CaTiO3 (perovskite), (001) film coherently strained to LaNiO3, space group P21/m
functional: HSE06 on r²SCAN+rVV10 geometries
remark: not checked against measurements
calculated band gap: 4.0 eV

25 cation% Y-doped layered hexagonal AlN (buckling suppressed, dopants filling complete columns parallel to c), unstrained Al36Y12N48 supercell
functional: HSE06 on r²SCAN+rVV10 geometries
remark: this method missed its lab check
calculated band gap (counting any defect levels): 2.5 eV